DFT results

O_i near the a-HfO2/a-InGaZn4O7 interface, at a depth of 4.3 Å in amorphous HfO2 from interface 1, bonded to 2 Hf + 1 O for q = +2 and to 3 Hf for q = -2 by HISS (remark: one site in one model; not converged with the cell's size; the same calculation in HSE06 missed its lab check) -> thermodynamic transition level ε(+2/+1) relative to the valence band maximum of amorphous InGaZn4O7 1.19 eV, thermodynamic transition level ε(+1/0) relative to the valence band maximum of amorphous InGaZn4O7 1.65 eV
Zr-doped CaTiO3 perovskite (3 Zr replacing Ti per 8 f.u.), single stress-free SQS cell, P1, axes apc ≤ bpc ≤ cpc by PBEsol (remark: not checked against measurements; includes local shifts around the defects) -> mean Ti polar displacement along the a axis 0.065 angstrom, average b-axis polar displacement of titanium atoms 0.021 angstrom, polar displacement parallel to c averaged over titanium sites 0.042 angstrom
bare TiN(100) versus amorphous SiO2 with 4.1 OH per nm², initial uptake of TiI4 with no inhibitor, precursor at 10 Pa by transition-state theory on optB88-vdW//r2SCAN+rVV10 (no better than guessing on published processes) (remark: r2SCAN+rVV10 missed its lab check on sticking probabilities; first steps on ideal surfaces, not a film's selectivity; one patch of a glass that a learned potential made; the slab has a lower form; this approach missed its lab check on selectivity; uptake on SiO2 may be too low; uptake on TiN(100) may be too high) -> decades of uptake selectivity, TiN(100) over SiO2, at 250 °C 1.1, decades of uptake selectivity, TiN(100) over SiO2, at 400 °C 2.1, decades of uptake selectivity, TiN(100) over SiO2, at 550 °C 2.7
a Si dangling bond (backed by three Si) near the interface of HfO2 on Si(001), 0.7 Å into the Si from interface 2, the lower (001) face of Si against HfO2, total charge 0, reaction: Si-H → bare Si + H in a nearby bond by r2SCAN + harmonic transition-state theory (remark: one path at one site in one model; the products have a lower arrangement; only H's modes are counted; no tunnelling; the same calculation in HSE06 missed its lab check) -> deuterium kinetic isotope effect (kH/kD) for the backward reaction at 125 °C 1.8, deuterium kinetic isotope effect (kH/kD) for the backward reaction at 400 °C 1.6
interstitial O2 molecule in a-InGaZnO of composition In:Ga:Zn = 2:3:1, site beside a cavity, triplet O2 when q = 0, no metal–O bond at either end by HSE06 (relaxed in HSE06) (remark: a learned potential made the glass; not checked against measurements, and a related check on crystals missed; one site in one model) -> trap depth Ec − Et (0/2−) 0.66 eV, trap depth Ec − Et (0/−) 0.63 eV, trap depth Ec − Et (−/2−) 0.70 eV
aqueous complexation reaction [FeF2(H2O)4]⁺ + F⁻ = [FeF3(H2O)3]⁰ + H2O by PBE0-D3(BJ)/SMD//B3LYP-D4 with no outer waters (remark: the same calculation in ωB97M-V/SMD missed its lab check; the method's mean absolute error on like measurements is 8.8 log units) -> log K for binding at 25 °C 18.1
polar orthorhombic (Pca21) HfO2 with La on 12.5% of the cation sites and Mo on 6.25% of the cation sites, stress-free, one quasi-random Hf26La4Mo2O64 cell, lowest unconstrained path found for polarization reversal in 32 formula units by HSE06 on r2SCAN+rVV10 geometries -> calculated energy gap (at the transition state) 3.29 eV
am-Ga2O3, O atom (bonded to 3 Ga; 3.58 Å from the defect) at interstitial H (charge -1; as H on metal; nearest metals Ga at 1.7 Å, Ga at 1.8 Å, Ga at 2.6 Å, Ga at 3.2 Å and Ga at 3.4 Å) by LAK on r2SCAN geometries (remark: such values missed their lab check; a learned potential made the glass; usually not the lowest form at this charge) -> ¹⁷O quadrupole coupling constant (C_Q) 5.37 MHz
V_O near the interfaces of a HfO2/SiO2 bilayer on Si(001), lower Si(001) face, interface 4 with a-SiO2, site 1.3 Å into the SiO2, bonded to 2 Si by HISS (remark: one site in one model; the same calculation in HSE06 missed its lab check) -> effective correlation energy U (negative for negative-U behavior), charge state +1 -1.03 eV
4H-SiC (space group P63mc), B on C's site next to interstitial C, 4H polytype, charge 0, spin 1/2, on the quasi-cubic site of C, about Cs symmetry, nucleus: B with 1 C at 1.39 Å and 2 Si at 1.87 to 1.90 Å, part of the defect, 1.39 Å from the atom with the most spin by DD-PBE0 on HSE06 geometries (remark: this charge is never the stable one) -> ¹¹B isotropic HFCC -18.5 MHz, A_dip(¹¹B) (A∥ = A_iso + 2A_dip) 7.46 MHz, ¹¹B quadrupolar coupling constant CQ 5.35 MHz, Voronoi spin population of the atom 0.076 electrons
the 180° domain wall on (10-10) in wurtzite ZnS, the zigzag inversion boundary IDB*, at +4% biaxial strain across the polar axis by PBEsol (remark: not checked against measurements) -> σDW 108.6 mJ/m², energy barrier for domain-wall motion by one step, per unit area 194.6 mJ/m², polarization change across the domain wall 117.5 μC cm⁻²
dissociative electron ionisation of an isolated IrF3(OH) molecule into IrF3⁺, neutral OH and 2 outgoing electrons by CCSD(T)//ωB97X-D3(BJ) (remark: not checked against measurements; includes a large, rough spin-orbit shift; a ground state's spin is unsure) -> thermodynamic threshold energy at 0 K 14.05 eV
a-SiO2 slab with 4.1 surface OH per nm², reaction Ru(acac)2(CO)2 → Ru(acac)2(CO)* + CO (Ru(acac)2(CO)2 = bis(acetylacetonato)dicarbonylruthenium) at a full inhibitor layer of bis(dimethylamino)dimethylsilane (bound by SiMe2(NMe2)2 + H* → SiC4H12N* + C2H7N; 2.1 per nm²), less one molecule per cell,, 1.45 nm² supercell by ωB97M-V//r2SCAN+rVV10 (remark: not checked against measurements; an unconfirmed saddle; one patch of a glass that a learned potential made; the reference layer relaxed to a lower form; the slab has a lower form) -> ETS − E(separated reactants) 0.71 eV, Ea from the adsorbed state 2.03 eV, TS energy on the inhibited surface relative to that on the uninhibited surface, each at its best site 0.36 eV
isolated slab with 6 metal-atom layers built from bulk ferroelectric Pca21 Hf0.5Zr0.5O2 in the (100) orientation, polarization along c, alternating Hf/Zr cation planes, 26 Å² surface cell with 2 O added per face in a peroxo configuration by r2SCAN+rVV10 (remark: not checked against measurements; the k-mesh can miss a band edge) -> IP of the P+ surface 7.79 eV, ionization energy of the negative polar surface 7.94 eV, electron affinity χ of the positively poled surface 4.52 eV, electron affinity of the negative polar surface 4.67 eV, calculated energy gap (counting any surface states) 3.28 eV
bixbyite indium(III) oxide, Se(O), neutral charge state by HSE06 -> nearest-neighbor Se–In distance 2.41 angstrom, Se–In stretching force constant for the nearest In atom 12.2 eV/Å², interatomic distance r_Se–In (2nd nearest In) 2.48 angstrom, bond-stretching force constant between selenium and its 2nd closest indium atom 9.2 eV/Å², d(Se–In) for the 3rd nearest In atom 2.50 angstrom, spring constant for stretching between selenium and the 3rd closest indium atom 8.7 eV/Å²
the gas-phase dissociation Mo(NtBu)Me2 → MoMe2 + NtBu by PBE0-D3(BJ)//ωB97X-D3(BJ) (remark: not checked against measurements) -> bond dissociation energy D_0 4.32 eV
a-In-Zn-O (cation ratio In:Zn = 1:2), In atom (bonded to 6 O; 3.40 Å from the defect) at interstitial H (charge -1; as a hydroxyl; nearest metals Zn at 2.3 Å, Zn at 2.4 Å, Zn at 2.5 Å, In at 2.8 Å and Zn at 3.0 Å) by r2SCAN (remark: not checked against measurements; a learned potential made the glass; metals trap two of the electrons, and in HSE06 such forms are almost never as stable as charge +1; without the cell's charged background, about 0.2 eV higher per unit of positive charge; with the core hole its sign may differ) -> initial-state In 1s binding energy relative to the average for indium in the defect-free film -0.41 eV, change in the atom's initial-state In 1s binding energy on introducing the defect -0.11 eV
vanadium trialuminide (space group I4/mmm, tetragonal), disorder due to antisite defects, DO22 structure, LRO = 0.00, vs. 1 when fully ordered and 0 for random site occupancy by PBEsol (remark: run without spin, though such a defect may be magnetic; a cell changed shape, which a film might not allow) -> density of states at the Fermi level 0.61 states/(eV atom), energy per atom relative to the perfect crystal 0.190 eV atom⁻¹
As_Se point defect in suspended monolayer InSe by HSE06 (remark: such sites, shapes and spins missed their lab check) -> spin magnetic moment per supercell, charge state +1 0.0 μ_B, nearest-neighbor As–In distance in charge state +1 2.59 angstrom, As Bader charge, charge state +1 -0.53 e, spin magnetic moment per supercell, charge state 0 1 μ_B, nearest-neighbor As–In distance in charge state 0 2.61 angstrom, As Bader charge, charge state 0 -0.59 e
a shorted capacitor of wurtzite GaN (0001) between W-ended WN(0001) electrodes, 8 cation planes thick, NiAs-type WN strained to fit the film, single domain by r2SCAN+rVV10 (remark: not checked against measurements; an interface reacted; carriers spilled into the film in r2SCAN+rVV10, so barriers and fields reflect a pinned band edge, not the interface) -> mid-film out-of-plane polarization as a fraction of the bulk value 101 %
sapphire (aluminum oxide), As(O), charge 0, spin 1/2, about C2 symmetry, nucleus: O with 4 Al at 1.86 to 2.05 Å, 2.74 Å from the atom with the most spin, mean of 2 alike by HSE06 -> ¹⁷O principal hyperfine coupling constant (smallest in magnitude) -7.74 MHz, principal component of A(¹⁷O) with the second-largest magnitude -7.93 MHz, ¹⁷O A-tensor eigenvalue of largest magnitude -21.2 MHz, core contribution to the ¹⁷O Fermi contact term 3.31 MHz
Cu (space group Fm-3m), Mo-Cl pair (Mo on Cu's site and Cl on Cu's site), 108-site supercell, 4.56 Å apart, on lattice sites 4.37 Å apart, sharing 2 host neighbours by r2SCAN -> d_min(Cl-Cu) 2.49 angstrom, distance of the chlorine atom from its nominal lattice position 0.18 angstrom
gas-phase reaction LaCp2F → LaCp2 + F by a collision-limit estimate on CCSD(T)//PBE0-D3(BJ) (remark: not checked against measurements; a large T1 diagnostic) -> log10 of an upper bound on the high-pressure rate constant in s⁻¹ at 200 °C -56.2, log10 of an upper bound on the high-pressure rate constant in s⁻¹ at 300 °C -43.7, log10 of an upper bound on the high-pressure rate constant in s⁻¹ at 400 °C -34.9
Ir (space group Fm-3m), Ca on Ir's site by r2SCAN + defect scattering theory (remark: spin-orbit coupling would change it) -> specific residual resistivity (dilute limit) 3.95 μΩ cm per at.%
La on Hf's site in a stack of amorphous HfO2 and amorphous SiO2 between TiN(001) electrodes with 1.7 more O per nm², 2.9 Å off the electrode's outermost plane at interface 1 (with a-HfO2), site: 1 N + 6 O, 8.6×10¹³ per cm² by HSE06 (remark: one site in one model; includes a wider rearrangement of the stack; a hybrid's energy for a metal is a doubtful reference; not checked against measurements) -> formation energy at the electrode Fermi level, referenced to dhcp La and hcp Hf 0.78 eV
single H substituting for one O in amorphous Ga–Zn oxide of composition Ga:Zn = 1:2, avg. over sites by DD-PBE0 + transition-state theory with r2SCAN prefactors (remark: a learned potential made the glass; not checked against measurements) -> log10 k_hop(100 °C) in s⁻¹, minimum-Ea transfer of H from a metal cation to a lattice oxygen giving OH, charge state +1 -4.4, log10 k_hop(250 °C) in s⁻¹, minimum-Ea transfer of H from a metal cation to a lattice oxygen giving OH, charge state +1 0.6, log10 k_hop(400 °C) in s⁻¹, minimum-Ea transfer of H from a metal cation to a lattice oxygen giving OH, charge state +1 3.4
germanium (space group Fd-3m, cubic), Ge-site Cu impurity at the 90-degree Shockley partial dislocation, Burgers vector 1/6⟨112⟩, line along ⟨110⟩, glide plane (111), core structure: glide set, with the double-period reconstruction, one defect per 16.1 Å of line by dielectric-dependent r2SCAN hybrid on r2SCAN geometries (remark: the same calculation in r2SCAN missed its lab check in Si; an electronic state is unsure) -> defect–dislocation interaction energy at EF = Eg/2 above the VBM, attraction counted as positive, charge -1 at the core and -2 in bulk 1.16 eV
amorphous Si3N4 with 4.3 NH2 and 4.3 NH per nm², reaction [C5HF6O2]* + MoO2Cl2 → Cl* + [C5HF6O2]MoO2Cl at a full inhibitor layer of hexafluoroacetylacetone (enol) (bound by Hhfac + NH2* → C5HO2F6* + NH3; 1.7 per nm²), less one molecule per cell,, 1.16 nm² cell, gas at 10 Pa by transition-state theory on optB88-vdW//r2SCAN+rVV10 (remark: not checked against measurements; its edge-sharing tetrahedra may be unusually reactive; one patch of a glass that a learned potential made; the slab has a lower form; with estimated vibrations) -> log10 of the surface reaction rate constant relative to the adsorbed state, k in s⁻¹, T = 400 °C -5.0
interstitial H near the interface of Al2O3 on As-terminated In0.5Ga0.5As(001), 1.6 Å into the In0.5Ga0.5As from interface 2, the lower As-terminated (001) face of In0.5Ga0.5As against Al2O3, bonded to 1 As at charge +1, bonded to 1 As at charge -1, Fermi level at the VBM of In0.5Ga0.5As, against H2 molecules by r2SCAN (remark: one site in one model; its depth differs with its charge; not checked against measurements) -> E_form(q = -1) 0.62 eV
H_i in a-In-Ga-Zn-O (In:Ga:Zn = 1:3:6), sample-averaged value by HSE06 + transition-state theory with r2SCAN prefactors (remark: a learned potential made the glass; the activation energy is too high, to judge by measurements) -> log10 of the defect diffusivity in cm²/s, charge +1, 100 °C -16.7, log10 of the defect diffusivity in cm²/s, charge +1, 200 °C -13.4, log10 of the defect diffusivity in cm²/s, charge +1, 300 °C -11.3, log10 of the defect diffusivity in cm²/s, charge +1, 400 °C -9.9
amorphous In-Ga-Zn oxide (In:Ga:Zn = 3:1:1), Zn atom (bonded to 4 O at 1.95 to 2.02 Å), defect-free, quenched sample 1 by r2SCAN with semicore states (remark: such values missed their lab check; a learned potential made the glass) -> electric quadrupole interaction constant C_Q(⁶⁷Zn) -13.6 MHz
aqueous conversion of [Cu(CN)(H2O)4]⁺ (square pyramidal, doublet, ligand bound by 1 C) to [Cu(CN)(H2O)3]⁺ (square planar, doublet, ligand bound by 1 C), balanced by liquid water; ligand, in any protonation state: cyanide by r2SCAN-D4/SMD//B3LYP-D4 with no outer waters (remark: not checked against measurements) -> Gibbs energy change under standard-state conditions at 25 °C 17.5 kJ mol⁻¹